Calculated properties

* AuCoF3 (R-3c): PBE+U magnetic moment 0.60 μ_B/atom